{"formula": "Si(100)-(2×1), with one H on each dimer atom", "case": "band of the C-H stretch of CH bonded to two C and Hf (8 modes per cell) at the reacting site after the step Si-H* + Hf(MeCp)2Me(OMe) → Si-Hf(MeCp)2(OMe)* + CH4, 1.2 nm² cell", "xc": "rev-vdW-DF2", "remark": "the product may have lower forms", "intensity-weighted average harmonic wavenumber [1/cm]": 3135}
{"formula": "amorphous InGaZnO4 slab bearing 6.9 OH per square nanometer of surface", "case": "band of the Ga-O stretch of OH bonded to Ga (the higher in wavenumber of 2 such; one mode per cell) at the reacting site before the step O-H* + SiMe3(NMe2) → O-SiMe3* + HNMe2, A_cell = 1.2 nm²", "xc": "DFT-PBEsol", "remark": "such values missed their lab check in r2SCAN+rVV10; one small patch, and a learned potential made the glass", "harmonic vibrational frequency [1/cm]": 669}
{"formula": "hydroxylated (101) face of α-cristobalite SiO2 with 4.9 OH nm⁻² present as single silanols", "case": "band of the symmetric C-H stretch of CH3 bonded to Ga (2 modes per cell) at the reacting site after the step O-SiMe3* + GaMe3 → O-GaMe2* + SiMe4 (earlier: SiMe3(NMe2) binds at O-H and loses NMe2 as HNMe2), A_cell = 1.6 nm²", "xc": "r2SCAN+rVV10", "remark": "such values missed their lab check in r2SCAN+rVV10; the product may have lower forms", "intensity-weighted average harmonic wavenumber [1/cm]": 3024, "anharmonic frequency (Morse estimate) [1/cm]": 2897, "harmonic frequency ω of the deuterated analog (D for H) [1/cm]": 2170}
{"formula": "amorphous Si3N4 at surface coverages of 4.3 nm⁻² for NH2 and 4.3 nm⁻² for NH", "case": "band of the antisymmetric N-C stretch of CH3 bonded to N (mixed with the rock of CH3 bonded to N; the lower in wavenumber of 2 such; one mode per cell) at the reacting site after the step N-H* + Hf(NMe2)4 → N-Hf(NMe2)3* + HNMe2, A_cell = 1.2 nm²", "xc": "r2SCAN+rVV10", "remark": "such values missed their lab check in r2SCAN+rVV10; one small patch, and a learned potential made the glass; the product may have lower forms", "harmonic vibrational frequency [1/cm]": 1040, "harmonic frequency ω of the deuterated analog (D for H) [1/cm]": 822}
{"formula": "p(2×2) buckled-dimer reconstruction of clean Ge(100)", "case": "band of the umbrella of CH3 bonded to Si (3 modes per cell) at the reacting site after the step SiMe3(NMe2) → SiMe3* + NMe2*, A_cell = 1.3 nm²", "xc": "rev-vdW-DF2", "remark": "the product may have lower forms", "intensity-weighted average harmonic wavenumber [1/cm]": 1221}
{"formula": "H/In0.5Ga0.5P(001)-2×2", "case": "band of the umbrella of CH3 bonded to Zn (one mode per cell) at the reacting site after the step Zn(CH3)2(g) + H* → ZnCH3* + CH4(g) (at a surface P atom; with one H on each dimer), A_cell = 1.3 nm²", "xc": "rev-vdW-DF2", "remark": "the product may have lower forms", "harmonic vibrational frequency [1/cm]": 1152}
{"formula": "Ru(0001), with a quarter layer of O in hcp hollows (2×2)", "case": "band of the in-plane vibration of H bonded to three Ru (the higher in wavenumber of 2 such; one mode per cell) at the reacting site after the step MeOH → OMe* + H* (MeOH dissociates at a bond to H), 1.0 nm² cell", "xc": "DFT-PBEsol", "remark": "such values missed their lab check in r2SCAN+rVV10; the product may have lower forms", "harmonic vibrational frequency [1/cm]": 876}
{"formula": "hydroxylated (-111) face of monoclinic-phase HfO2 with singly coordinated OH at 2.3 nm⁻² and bridging OH at 2.3 nm⁻²", "case": "band of the bend of OH bonded to two Hf (mixed with the Hf-O stretch of OH bonded to two Hf; the 4th highest in wavenumber of 4 such; one mode per cell) at the reacting site after the step (O)2HfCl2* + H2O → (O)2HfCl(OH)* + HCl (earlier: HfCl4 binds at O-H and loses Cl as HCl, then the grafted group loses Cl as HCl to another O-H), A_cell = 1.3 nm²", "xc": "r2SCAN+rVV10", "remark": "such values missed their lab check in r2SCAN+rVV10; the product may have lower forms; less sure, as it couples to atoms that were held", "harmonic vibrational frequency [1/cm]": 624}
{"formula": "clean Mo(110)", "case": "band of the antisymmetric deformation of CH3 bonded to Mo and Si (mixed with the umbrella of CH3 bonded to Mo and Si; the lower in wavenumber of 2 such; one mode per cell) at the reacting site before the step Cl* + SiMe3* → SiMe3Cl (earlier: SiMe3Cl dissociates at its bond to Cl), A_cell = 1.1 nm²", "xc": "r2SCAN+rVV10", "remark": "such values missed their lab check in r2SCAN+rVV10", "harmonic vibrational frequency [1/cm]": 1305, "harmonic frequency ω of the deuterated analog (D for H) [1/cm]": 942}
{"formula": "Ir(111), with a quarter layer of O in fcc hollows (2×2)", "case": "band of the rock of CH3 bonded to Pt (mixed with the bend of CH bonded to two C and Pt; 6 modes per cell) at the reacting site after the step Pt(MeCp)Me3 → C9H15Pt* + H* (Pt(MeCp)Me3 dissociates at a C-H bond of the ring's methyl), 1.0 nm² cell", "xc": "DFT-PBEsol", "remark": "such values missed their lab check in r2SCAN+rVV10; the product may have lower forms", "intensity-weighted average harmonic wavenumber [1/cm]": 841}
{"formula": "4H-SiC", "sg": "P63mc", "case": "S on Si's site, 4H polytype, charge +2, C3v symmetry, local vibrational mode: the highest of 3, mostly of atoms other than the defect's S, in a phonon gap", "xc": "DFT-r2SCAN", "remark": "its lab check passed, but had no case like this", "harmonic frequency [1/cm]": 695, "wavenumber ν̃ in the harmonic approximation (C-13 rather than C-12 at a site 1.80 Å away from the defect's S) [1/cm]": 691}
{"formula": "HZO", "sg": "#7", "case": "defect pair of C substituting for O and C substituting for O (C_O–C_O), polar orthorhombic phase, Hf and Zr in alternate (001) planes, charge +4, at a 4-fold site of O, C1 symmetry, local vibrational mode: the 2nd highest of 4", "xc": "RPBE at r2SCAN's lattice", "remark": "its lab check passed, but had no case like this; the structure may be metastable in r2SCAN", "harmonic frequency [1/cm]": 1075}
{"formula": "bare Rh(111)", "case": "band of the rock of CH3 bonded to Al (mixed with the Al-C stretch of CH3 bonded to Al; 2 modes per cell) at the reacting site after the step AlMe3 → AlMe2* + Me*, 1.0 nm² cell", "xc": "r2SCAN+rVV10", "remark": "such values missed their lab check in r2SCAN+rVV10; the product may have lower forms", "intensity-weighted average harmonic wavenumber [1/cm]": 651, "harmonic frequency ω of the deuterated analog (D for H) [1/cm]": 511}
{"formula": "wurtzite gallium(III) nitride", "case": "defect pair of Mg substituting for Ga and the Be interstitial (Mg_Ga–Be_i), charge +1, Cs symmetry, local vibrational mode: the 2nd highest of 8", "xc": "PBEsol at r2SCAN's lattice", "harmonic frequency [1/cm]": 796}
{"formula": "hydroxylated α-Al2O3(0001) surface with 15.3 bridging OH groups per nm²", "case": "band of the Al-O stretch of OH bonded to two Al and Zn (one mode per cell) at the reacting site after the step O-SiMe3* + ZnEt2 → O-ZnEt* + SiMe3Et (earlier: SiMe3(NMe2) binds at O-H and loses NMe2 as HNMe2), A_cell = 1.4 nm²", "xc": "DFT-PBEsol", "remark": "such values missed their lab check in r2SCAN+rVV10; another conformer than in r2SCAN+rVV10; the product may have lower forms; less sure, as it couples to atoms that were held", "harmonic vibrational frequency [1/cm]": 644}